DFT results

We ran r2SCAN+rVV10 on Ni4Co2PdSe12 (space group C2/m) and found that its 3d orbital population per Ni atom (occupied states) is 8.6, its Ni 3d-band center vs. EF (occupied states) is -2.72 eV, its 3d orbital population per Co atom (occupied states) is 7.7, its Co 3d-band center vs. EF (occupied states) is -1.85 eV, its 4d orbital population per Pd atom (occupied states) is 9.0 and its Pd 4d-band center vs. EF (occupied states) is -3.15 eV.